First-principles data

According to DFT-r2SCAN, the (001) surface of cubic CsO4Cl [F-43m] (12.1 Å film) has an ionization potential of 7.4 eV. At the DFT-PBEsol level, the (100) surface plane of Al$_2$GaP$_2$As [No. 44] (11.7 Å thin film) shows an ionization potential of 5.5 eV. According to HSE06@PBE, a two-dimensional structure of GaIn$_5$Se$_6$ [No. 8] (1-layer) (remark: doubtful) has an ionization potential of 6.3 eV. At the DFT-HSE06 level, the (110) surface of rock-salt BaS [Fm-3m] (13.7 Å film) shows an ionization potential of 4.4 eV. Measurements on BaS (cubic, Fm-3m) find an ionisation energy of 4.9 eV (298 K, photoelectric threshold). According to rev-vdW-DF2, a sheet of Mo2SeS3 [Cm] (2 layers) (remark: doubtful) has an ionization potential of 5.5 eV. According to HSEsol, the (11$\bar{2}$0) surface plane of AlIn$_2$NP$_2$ [No. 156] (7.7 Å thin film) has an ionization potential of 5.8 eV. According to HSE06@PBE, the (001) surface plane of clinopyroxene MgGeO$_3$ (5.1 Å thin film) has an ionization potential of 7.7 eV. According to DFT (LDA), a sheet of SnO2 [P63mc] (2 layers) (remark: doubtful) has an ionization potential of 8.8 eV. In experiments on SnO2 (P42/mnm), the ionisation energy is 7.9 eV (valence band maximum relative to vacuum). At the TPSS level, the (001) surface plane of rock-salt PbTe (16.1 Å thin film) shows an ionization potential of 4.5 eV. Measurements on PbTe (Fm-3m) find an ionisation energy of 5 eV (sum of gap and electron affinity). According to TPSS, a two-dimensional structure of BiSbSe$_2$Te [No. 166] (2 ML) has an ionization potential of 5.4 eV. According to PBE+D3(BJ), the (110) surface plane of alpha-Ge (film thickness: 12.1 Å, termination: H) has an ionization potential of 4.3 eV. At the DFT (LDA) level, a two-dimensional structure of In$_2$SeS [No. 160] (1-layer) (remark: doubtful) shows an ionization potential of 6.4 eV.